Q: What does B3LYP-D4/C-PCM give for the first transition state in the aqueous cleavage of the Si-C bond of SiF3-CH2NH2 (a cluster model of a low-k film, as made or after a plasma) by HF (3 further explicit waters, etchant at 1 mol/L, associative path; at this point: Si-O forms and H transfer)?
A: The Si-C distance (bond to the leaving group) is 1.851 Å, the magnitude of the imaginary frequency is 59 cm-1, the Si-O distance (forming bond) is 3.314 Å and the angle between the forming bond and the bond to the leaving group is 93 degrees.

Task: estimate the B3LYP-D4/C-PCM result for the first transition state in the aqueous cleavage of the Si-C bond of Si(OH)3-CF3 (a cluster model of a low-k film, as made or after a plasma) by acid hydrolysis with H3O⁺ (3 further explicit waters, etchant at 1 mol/L, associative path; at this point: Si-O forms and H transfer).
Answer: Si-C distance (bond to the leaving group) 1.975 Å, magnitude of the imaginary frequency 89 cm-1, Si-O distance (forming bond) 1.983 Å and angle between the forming bond and the bond to the leaving group 81 degrees

Q: What does B3LYP-D4/C-PCM give for the first intermediate in the aqueous cleavage of the Si-C bond of SiF3-CH2F (a cluster model of a low-k film, as made or after a plasma) by HF2⁻ (3 further explicit waters, etchant at 1 mol/L, associative path; at this point: adduct)?
A: The Si-C distance (bond to the leaving group) is 1.891 Å.

Q: What does ωB97X-D3(BJ) give for gas-phase ligand exchange between SiH3N(CH3)2 and In(CH3)3 to give SiH2(CH3)(N(CH3)2) and InH(CH3)2?
A: The Si-C distance (new bond in the first product) is 1.87 Å, the Si-C Mayer bond order (new bond in the first product) is 1.10, the Hirshfeld charge on the Si in the first product is 0.36 e, the In-H distance (new bond in the second product) is 1.74 Å, the In-H Mayer bond order (new bond in the second product) is 0.93 and the Hirshfeld charge on the In in the second product is 0.55 e.

Task: estimate the ωB97X-D3(BJ) result for the transition state of the gas-phase ligand exchange Si(CH3)3(N(CH3)2) + SiCl(CH3)3 → SiCl(CH3)2(N(CH3)2) + Si(CH3)4 (S = 0 pathway, step 2 of 2).
Answer: Si-C distance (bond that the reaction forms) 1.91 Å and Si-C Mayer bond order (bond that the reaction forms) 0.95

Q: What does B3LYP-D4/C-PCM give for the second transition state in the aqueous cleavage of the Si-C bond of Si(OH)F2-CH2SiH3 (a cluster model of SiC or SiCO) by two HF (3 further explicit waters, etchant at 1 mol/L, its parts already together, associative path; at this point: Si-F forms and H transfer)?
A: The Si-C distance (bond to the leaving group) is 1.887 Å, the magnitude of the imaginary frequency is 223 cm-1, the Si-F distance (forming bond) is 2.110 Å and the angle between the forming bond and the bond to the leaving group is 179 degrees.

Task: estimate the ωB97X-D3(BJ) result for an intermediate of the gas-phase reaction Ru(C2H5)Cp(CO)2 + Si(OH)3(Si(OH)3) → Ru(Si(OH)3)(C2H5)(CO)2 + Si(OH)3(cyclo[CHCHCHCHCH]) (singlet, whose only reacting bonds are the old Ru-C and the new Ru-Si; second reactant: a molecular model of an oxygen vacancy, which is an Si-Si bond; surface modeled: silica).
Answer: Si-C distance (bond that the reaction forms) 2.98 Å and Si-C Mayer bond order (bond that the reaction forms) 0.05

Task: estimate the B3LYP-D4/C-PCM result for the intermediate in the aqueous cleavage of the Si-C bond of Si(OH)3-C6H5 (a cluster model of a low-k film, as made or after a plasma) by HF2⁻ (3 further explicit waters, etchant at 1 mol/L, associative path; at this point: adduct).
Answer: Si-C distance (bond to the leaving group) 1.876 Å, Si-F distance (new bond) 1.754 Å and angle between the new bond and the bond to the leaving group 92 degrees

Q: What does B3LYP-D4/C-PCM give for the second transition state in the aqueous cleavage of the Si-C bond of Si(OH)3-CH3 (a cluster model of a low-k organosilicate) by HF2⁻ (2 further explicit waters, etchant at 1 mol/L, associative path; at this point: Si-C breaks and H transfer)?
A: The Si-C distance (bond to the leaving group) is 2.245 Å and the magnitude of the imaginary frequency is 1075 cm-1.

Q: What does B3LYP-D4/C-PCM give for the first transition state in the aqueous oxidation of the Si-C bond of Si(OSiH3)(OH)2-CH3 (a cluster model of a low-k organosilicate) by H2O2 (3 further explicit waters, etchant at 1 mol/L, multistep oxidation; at this point: Si-O forms and 2 H transfers)?
A: The Si-C distance (bond to the leaving group) is 1.878 Å, the magnitude of the imaginary frequency is 600 cm-1, the Si-O distance (forming bond) is 1.918 Å and the angle between the forming bond and the bond to the leaving group is 86 degrees.

Task: estimate the B3LYP-D4/C-PCM result for the first transition state in the aqueous cleavage of the Si-C bond of Si(OH)3-CH3 (a cluster model of a low-k organosilicate) by acid hydrolysis with H3O⁺ (1 further explicit water, etchant at 1 mol/L, dissociative path; at this point: Si-C breaks and H transfer).
Answer: Si-C distance (bond to the leaving group) 1.976 Å and magnitude of the imaginary frequency 669 cm-1

Task: estimate the ωB97X-D3(BJ) result for the transition state of the gas-phase ligand metathesis of Ti(CH3)Cl3 with SiH2Cl2 yielding TiHCl3 and SiHCl2CH3 (reaction path with 2S+1 = 1).
Answer: Si-C distance (forming bond) 2.14 Å and Si-C Mayer bond order (forming bond) 0.61